Simulation summary

We ran rev-vdW-DF2 on the band of the Si-Si stretch of SiH3 bonded to Si (mixed with the Ge-Si stretch of SiH2 bonded to Ge and Si; one mode per cell) at the reacting site after the step Si2H6(g) → Si2H5* + H* (at two bonded surface atoms (bare Ge and bare Ge)) on H-terminated Si(110) (apart from the reaction site) (1.3 nm² cell) (remark: not checked against measurements; the product may have lower forms) and found that its out-of-plane IR intensity per cell is 0.9 km/mol.
When the band of the rock of CH3 bonded to N (the lower in wavenumber of 2 such; 3 modes per cell) at the reacting site after the step O-H* + SiMe3(NMe2) → O-SiMe2(NMe2)* + CH4 on SiO2 (amorphous, surface OH: 4.1 nm⁻²) (1.5 nm² cell) is calculated with r2SCAN+rVV10 (remark: not checked against measurements; one small patch, and a learned potential made the glass; noisy force constants; the product may have lower forms), the out-of-plane IR intensity per cell is 100 km/mol.
We ran rev-vdW-DF2 on the band of the antisymmetric Si-N stretch of N bonded to two C and Si (one mode per cell) at the reacting site after the step N-H* + SiMe2(NMe2)2 → N-SiMe(NMe2)2* + CH4 on β-Si3N4(0001) surface terminated with 6.0 NH2 and 6.0 NH per nm² (1.5 nm² cell) (remark: not checked against measurements; the product may have lower forms) and found that its out-of-plane IR intensity per cell is 0.4 km/mol.